Calculated properties

Formula, Symmetry, Method, Computed band gap Eg [eV]
cubic sodium tin telluride (Na2Sn2Te3), "I2_13, No. 199", HSE, 0.69
cubic hafnium iridium silicide (Hf6Ir16Si7), "Fm-3m, No. 225", r²SCAN, 0.00